First-principles data

According to r2SCAN+rVV10, the etch step CH3Cl(g) → CH3 (on 2 Cu) + Cl (on 2 Cu) (CH3Cl breaking its C-Cl bond) on bare Cu(110) (1.08 nm² cell) (remark: a structure isn't fully relaxed) has a Bader charge on the reacting Cu atom in the transition state of 0.17 e, a Bader charge on the reacting C atom in the transition state of -0.06 e and a Bader charge on the reacting Cl atom in the transition state of -0.46 e.